DFT results

MoS2, neutral molybdenum-on-sulfur antisite defect in a sheet, 36 atoms/cell | r²SCAN (remark: doubtful) | electron affinity: 4.50 eV
HfZrTiN3 (Imm2), neutral Ti vacancy, 30-atom cell | GGA-PBEsol | mean outward shift of the defect site's first shell of neighbours: 0.119 Å | largest shift of a host atom: 0.157 Å
(1 0 0)-oriented Al2GaP3 surface (I-4m2), d_slab = 7.8 Å | HSE06@PBE | electron affinity: 3.98 eV
(1 0 0)-oriented Al2CaPb2Zr surface (I4mm), d_slab = 6.4 Å | GGA-PBEsol | work function: 3.38 eV